## Tl3Cl2Br (P-6m2)
PBE results
E_form: -1.0 eV per atom